DFT results

Task: estimate the r²SCAN molecular dynamics result for the recoil ejection of Cl from the surface of Cl/GaAs(110) at a coverage of 1.5 atoms/nm² on the initially bare surface (primary knock-on atom Cl in the topmost position, 1 Cl–Ga bond to the slab, directed along the normal toward vacuum, 1.35 nm² cell, 0 K) (remark: not checked against measurements).
Answer: outward kinetic energy left to the Cl once it has escaped (estimated after a recoil of 4.538 eV) 0.12 eV and outward kinetic energy left to the Cl once it has escaped (estimated after a recoil of 6.009 eV) 1.73 eV

Task: estimate the TASK result for an extra hydrogen atom in an interstitial position near the boundary between HfO2 (amorphous) and WSe2 (monolayer) (0.4 Å inside 1L WSe2 from interface #2, 1 O neighbours at charge +1, 1 Hf neighbours at charge -1) (remark: one site in one model; a metastable level in HSE06; the same calculation in HSE06 missed its lab check).
Answer: transition level above valence band of monolayer WSe2 (0/-1) 0.59 eV

Task: estimate the PBEsol on HSE06 geometries result for Ag on Sn's site in rutile SnO2 (space group P42/mnm) (charge 0, spin 1/2, about C2h symmetry, nucleus: Sn with 6 O at 2.06 to 2.07 Å, 5.73 Å from the atom with the most spin, mean of 4 alike).
Answer: net spin on the atom (in its Voronoi cell) 0.000 electrons

Task: estimate the optB88-vdW//rev-vdW-DF2 result for the reaction Ni(CH2CHCH2)(Cp)* → Ni(CH2CHCH)(Cp)* + H* on Al/Ni-terminated NiAl(110) precovered with 22.4 Ni per nm² (surface cell area 0.94 nm²) (remark: the same calculation in rev-vdW-DF2 missed its lab check on clean surfaces' barriers; the surface itself rearranges; the program warned about an electronic state; an adsorbate's ring lies on the surface, and has nearly left its metal; an adsorbed state may be short-lived; the layer rearranges into a higher form than its reference, and a lower one may exist; only an estimate, as no saddle converged).
Answer: activation barrier from the adsorbed reactant 0.69 eV

Q: What does PW6B95-D3(BJ)//ωB97X-D3(BJ) give for the gas-phase ligand exchange PtH2(CH3)Cp + SiH4 → PtH3Cp + SiH3CH3 (remark: not checked against measurements)?
A: The reaction enthalpy at 298 K is -65.4 kJ/mol.

Q: What does RPBE//rev-vdW-DF2 give for HCOOH* dissociation into HCO* and OH* on Mo(110) with 2.9 preadsorbed (CH3)3CN per nm² (surface cell area 1.75 nm²) (remark: the reactant is unbound in this method, so this means little)?
A: The activation barrier from the adsorbed reactant is 0.37 eV.

Task: estimate the rev-vdW-DF2 result for the elementary step cyclo[C(CH2CH3)(SiI)CHCHCHCH]* → C5H4Et* + SiI* on the CoSi2(110) surface terminated by both cobalt and silicon (remark: the barrier may be too low, as DFT didn't follow the whole path).
Answer: C-Si distance in the transition state (breaking bond) 2.58 Å, magnitude of the transition state's imaginary frequency (rigid slab) 77 cm-1, net Bader charge on the adsorbate in the transition state -0.58 e and zero-point correction to the forward barrier -0.04 eV

Task: estimate the rev-vdW-DF2 result for Ru(hfac)2(CO)2 adsorbed on Ru(0001) precovered with 3.8 NH per nm² (1.59 nm² cell, hfac: hexafluoroacetylacetonate).
Answer: net Bader charge on the adsorbate -1.90 e, work function change on adsorption 0.63 eV and highest harmonic wavenumber of the adsorbate 3162 cm-1

Q: What does HSE give for a Fe–vacancy defect pair (Fe_Ga–V_N) in GaN (gallium mononitride) (spin state with total moment 4 μB for defect charge +2 and 5 μB for defect charge +1) (remark: such energies were too low in their lab check)?
A: The vertical emission energy if radiative (electron capture at charge +2) is 1.42 eV and the vertical photoionization energy (hole release from charge +2) is 1.79 eV.

Task: estimate the HISS result for a near-interface Ge dangling bond backed by three O, GeO2 on Ge(001) (3.7 Å into the amorphous GeO2 from interface 2, total charge 0, reaction: Ge• + HF → Ge-F + H) (remark: one path at one site in one model; the path isn't fully converged; not checked against measurements).
Answer: energy of the transition state relative to the neutral dangling bond alone and HF in the gas 1.50 eV

Task: estimate the r²SCAN+rVV10 result for the reaction Nb-O + NH3 → Nb-NH2 + H-O of one molecule with one Nb-O bond in amorphous Nb2O5 (at one 2.01 Å bond picked as typical, with the attacked Nb bonded to 5 O, and the leaving O to 3 Nb at angles of 105° and 124° to the bond, before the molecule comes) (remark: a learned potential made the glass).
Answer: Bader charge of the attacked Nb 2.76 e and Bader charge of the leaving O -1.18 e

Task: estimate the HSE result for a Hf–Ta defect pair (Hf_Zr–Ta_Zr) in monoclinic zirconium(IV) oxide (space group P2_1/c) (charge 0, spin 1/2, about C1 symmetry, nucleus: Zr with 7 O at 2.05 to 2.29 Å, 3.44 Å from the atom with the most spin) (remark: hardly checked against measurements for such a metal; the isotropic part is numerically unsure by about 3 MHz; the isotropic part lacks core polarization).
Answer: isotropic ⁹¹Zr hyperfine coupling a -13.0 MHz

Task: estimate the HSE06 on r²SCAN geometries result for an O atom (bonded to 3 In; to 4 In without the defect; 1.56 Å from the defect) at interstitial H (charge -1; as a hydroxyl; nearest metals In at 2.5 Å, In at 2.5 Å, In at 2.6 Å, In at 2.8 Å and In at 3.2 Å) in amorphous InGaO_x (In/Ga = 3/1) (remark: such values missed their lab check; a learned potential made the glass; metals trap two of the electrons, and in HSE06 such forms are almost never as stable as charge +1; includes a lasting rearrangement of the glass; the sign means little, as η is near 1).
Answer: quadrupole coupling C_Q of ¹⁷O -2.16 MHz

Task: estimate the r²SCAN+rVV10//rev-vdW-DF2 result for the reaction Ru(EtCp)2(g) + AlH3(N(CH3)3)(g) → RuAl(s) + 23/18 EtCpH(g) + 1/18 N(CH3)3(g) + 17/18 CH3NCH2(g) + 3 C2H4(g) (EtCpH: 1-ethylcyclopentadiene) (remark: this method missed its lab check, putting depositions too far uphill).
Answer: electronic reaction energy 1.39 eV, reaction free energy with each gas at 1 bar (200 °C) -1.43 eV, reaction free energy with each gas at 1 bar (300 °C) -1.99 eV and reaction free energy with each gas at 1 bar (400 °C) -2.56 eV

Q: What does RPBE on r²SCAN geometries give for Si-site Cd (Cd_Si) in Pd2Si (dipalladium silicide) (space group P-62m) (energetically preferred site among the inequivalent ones) (remark: not checked against measurements)?
A: The solution energy (against bulk Cd and bulk Si) is 1.03 eV.

Q: What does rev-vdW-DF2 give for W(CH3)6 on the Si-terminated tetragonal WSi2(112) surface at an initial W coverage of 18.5 atoms/nm² (surface cell area 1.24 nm²) (remark: an adsorbed state may be short-lived; it may split as it lands; the layer is metastable)?
A: The net Bader charge on the adsorbate is -1.37 e, the work function change on adsorption is -0.24 eV and the highest harmonic wavenumber of the adsorbate is 3061 cm-1.

Task: estimate the r²SCAN+rVV10 result for the etch step *YF2 + *O + HF(g) + H2O(g) → *YF2-F + *O-H + H2O(g) (HF splitting its H-F bond over YF2 and O, with H2O as the proton's relay) on fluorinated bixbyite Y2O3(111), with 9.3 F per nm² (at a site with one Y that starts bonded to O at 2.20, O at 2.22, O at 2.28, O at 2.33, F at 2.29 and F at 2.38 Å, 1.94 nm² cell) (remark: not checked against measurements; the surface has many forms, and lower ones may exist).
Answer: co-adsorption energy of both molecules before reaction (negative if bound) -1.37 eV, reaction energy (from the separated reactants to the separated products) -1.62 eV, reaction energy (from the separated reactants to the adsorbed products, before desorption) -2.23 eV and desorption energy of the gaseous product 0.61 eV

Q: What does HSE give for Be on In's site in bixbyite In2O3 (space group Ia-3) (charge +1, spin 1, on the In site with 6 O at a mean 2.19 Å, about C1 symmetry, nucleus: In with 6 O at 2.14 to 2.32 Å, 2.24 Å from the atom with the most spin) (remark: a lower, rearranged state exists)?
A: The net spin on the atom (in its Voronoi cell) is -0.005 electrons, the net s spin on the atom (in its PAW sphere) is -0.003 electrons and the net p spin on the atom (in its PAW sphere) is -0.005 electrons.

Q: What does ωB97M-V/SMD//B3LYP-D4 with no outer waters give for [Cr(H3SiO4)(OH)(H2O)4]⁺(aq) (octahedral, quartet, ligand bound by 1 O, protonated at O ×3; ligand, in any protonation state: silicate)?
A: The HOMO energy is -10.088 eV, the LUMO energy (may be a diffuse state) is 0.391 eV, the continuum solvation energy is -416.6 kJ/mol and the dipole moment (about the center of mass) is 19.15 D.

Q: What does GGA-PBEsol give for the band of the Si-H stretch of SiH bonded to Ge and two Si (one mode per cell) beside the reacting site before the step SiH3CH3(g) → SiH2CH3* + H* (at two bonded surface atoms (bare Ge and bare Ge)) on H/Si(110) (H-capped everywhere but the reacting site) (cell area 1.3 nm²) (remark: not checked against measurements)?
A: The infrared intensity (per cell, field normal to the surface) is 8.6 km/mol.

Task: estimate the HSE result for a Ti–vacancy defect pair (Ti_Hf–V_Si) in zircon-type hafnium(IV) silicate (charge -1, spin 1/2, about C2v symmetry, nucleus: Si with 4 O at 1.62 to 1.64 Å, 3.36 Å from the atom with the most spin, mean of 2 alike).
Answer: net spin on the atom (in its Voronoi cell) 0.000 electrons

Task: estimate the r²SCAN on HSE06 geometries result for an Al–Ca defect pair (Al_Ga–Ca_Ga) in monoclinic gallium sesquioxide (charge 0, spin 1/2, on the Ga site with 6 O at a mean 2.00 Å and the Ga site with 6 O at a mean 2.00 Å, about C1 symmetry, nucleus: O with 2 Ga at 1.87 to 1.88 Å and 1 Al at 1.90 Å, 2.6 Å from the atom with the most spin).
Answer: quadrupole coupling eQVzz/h of ¹⁷O 5.11 MHz and net spin on the atom (in its Voronoi cell) 0.101 electrons

Task: estimate the DD-RSH-CAM result for Se-site N (N_Se) in Zn4SeS3 (space group P-43m) (atomically ordered alloy) (remark: a lower state may be missing; a further charge may be stable; this method missed its lab check).
Answer: lowest stable charge -1 e

Task: estimate the rev-vdW-DF2 result for the band of the Hf-O stretch of OH bonded to two Hf (the lower in wavenumber of 2 such; one mode per cell) at the reacting site after the step O-H* + HfBr4 → O-HfBr3* + HBr on hydroxylated monoclinic HfO2(-111), with 2.3 terminal OH and 2.3 bridging OH per nm² (1.3 nm² cell) (remark: not checked against measurements; the product may have lower forms; less sure, as it couples to atoms that were held).
Answer: infrared intensity (per cell, field normal to the surface) 6.5 km/mol

Task: estimate the r²SCAN result for an In atom (bonded to 5 O; 3.53 Å from the defect) at an O vacancy holding one H (charge +1; as H on metal; the missing O was bonded to 1 In and 2 Ga; nearest metals Ga at 1.6 Å, In at 2.1 Å, Ga at 2.1 Å, In at 3.5 Å and Ga at 3.7 Å) in amorphous InGaO_x (In/Ga = 1/1) (remark: such values missed their lab check, which had only other elements; a learned potential made the glass).
Answer: quadrupole coupling C_Q of ¹¹⁵In -263 MHz and field-gradient asymmetry η 0.58

Q: What does r²SCAN give for near-interface O vacancy in Al2O3/Al0.25Ga0.75N(0001) (2.7 Å into the amorphous Al2O3 from interface 1, the Ga face, (0001), of Al0.25Ga0.75N against Al2O3, total charge +2, reaction: H in the O vacancy + H on a nearby anion → the vacancy + H2) (remark: one path at one site in one model; the products have a lower arrangement; not checked against measurements)?
A: The reverse barrier is 0.57 eV and the reaction energy (final less initial state) is 0.52 eV.

Q: What does LAK on r²SCAN geometries give for an O atom (bonded to 1 In and 2 Zn at 1.91 to 1.99 Å) in amorphous indium gallium zinc oxide with an atomic ratio of In:Ga:Zn = 1:4:1 (quenched structure 3, no defects) (remark: such values missed their lab check; a learned potential made the glass)?
A: The quadrupole coupling C_Q of ¹⁷O is 5.31 MHz.

Q: What does HSE give for an O interstitial (O_i) in InAl3P4 (space group P-43m) (atomically ordered alloy) (remark: this charge state isn't settled)?
A: The distance from the O atom to its nearest neighbour, P (charge +2) is 1.66 Å, the distance from the O atom to its nearest neighbour, P (charge 0) is 1.60 Å and the distance from the O atom to its nearest neighbour, Al (charge -2) is 1.87 Å.

Task: estimate the HSE06 on r²SCAN geometries result for an O atom (bonded to 2 In and 2 Zn; 3.45 Å from the defect) at an O vacancy holding two H (charge +2; as one H on metal and a hydroxyl; the missing O was bonded to 1 In and 3 Zn; nearest metals Zn at 1.7 Å, In at 1.9 Å, Zn at 2.2 Å, Zn at 2.7 Å and In at 3.3 Å) in amorphous InZnO_x (In/Zn = 1/2) (remark: such values missed their lab check; a learned potential made the glass).
Answer: quadrupole coupling C_Q of ¹⁷O -3.10 MHz

Task: estimate the optB86b-vdW on r²SCAN geometries result for a Pd interstitial (Pd_i) in Nb (columbium) (space group Im-3m) (remark: not checked against measurements).
Answer: solution energy (against bulk Pd) 2.65 eV

Q: What does harmonic transition-state theory on rev-vdW-DF2 give for the reaction Hf(CH3)2Cp2* → Hf(CH3)Cp2* + CH3* on Hf/N-terminated HfN(100) (remark: this method missed its lab check on barriers)?
A: The log10 of the backward rate constant in s⁻¹ (300 °C, per site at unit coverages) is -0.9 and the log10 of the reaction probability per collision from the gas (300 °C) is -2.7.

Q: What does HISS + one-dimensional multiphonon theory with HSE06 coupling give for interstitial H in ZrSiO4 (space group I41/amd) (net spin 1 μB at charge 0 and 0 μB at charge -1, in a metastable form at charge 0) (remark: one charge is never the lowest (negative U); one vibration describes it poorly; other routes probably dominate; such values missed their lab check badly, and real capture can be far faster)?
A: The direct multiphonon capture cross-section at 300 K (hole capture at charge -1) is 2.4e-19 cm².